Formula  Space group  Theory  Remark  Calculated minimum direct band gap [eV]  experiment
thorutite (thorium titanate)  -  HSE06 hybrid DFT  -  4.94  -
BC2N  R3m  HSE06 hybrid DFT  -  7.25  -
Na3Sm2Er3Cl18  Pm  r2SCAN+rVV10  4f levels left out  4.00  -
ThTeF$_2$  R3m  HSE06 hybrid DFT  -  3.10  -
barium zirconium oxide  R$\bar{3}$  HSE06 hybrid DFT  -  5.99  BaZrO3 (cubic perovskite, Pm-3m): smallest direct gap 5.3 eV (Γ-Γ)
KLiSO4  P63  HSE06 hybrid DFT  -  7.36  -
Ba$_5$Ta$_2$O$_{10}$  Cm  r2SCAN meta-GGA  -  3.23  -
Be(NH2)2  I-42d  HSE06 hybrid DFT  -  5.14  -
LaAlF$_6$  C2/m  HSE06 hybrid DFT  -  8.49  -
KP4N7  Pmn21  HSE06 hybrid DFT  -  5.66  -
Zr$_2$Pt$_2$GaSb  P$\bar{4}$m2  r2SCAN meta-GGA  -  0.96  -
BaCaSbH  P4/nmm  HSE06 hybrid DFT  -  1.19  -
TlBeF5  I-4  HSE06 hybrid DFT  -  5.64  -
Cs2KAlO3  C2/m  HSE06 hybrid DFT  -  4.40  -
Li$_2$CdCl$_4$  Imma  r2SCAN meta-GGA  -  4.39  -
Ba$_3$Sb$_2$O$_3$  R$\bar{3}$  HSE06 hybrid DFT  -  1.73  -
zircon-type LuPO4  I41/amd  HSE06 hybrid DFT  -  8.03  band gap 8.27 eV (approximate)
Zn2PtCl8  P-3  HSE06 hybrid DFT  -  1.63  -
MgSb2As2  P41212  HSE06 hybrid DFT  -  1.02  -
strontium lutetium oxide  Pnma  HSE06 hybrid DFT  -  5.29  -
ordered Cs$_{0.5}$K$_{0.5}$MgF$_3$  Fm$\bar{3}$m  HSE06 hybrid DFT  -  8.90  -
ScGa(PO$_4$)$_2$  I$\bar{4}$m2  HSE06 hybrid DFT  -  5.22  -
BPSe4  I-4  r2SCAN+rVV10  -  1.90  -
CdSb$_2$O$_6$  P$\bar{3}$1m  HSE06 hybrid DFT  -  3.84  -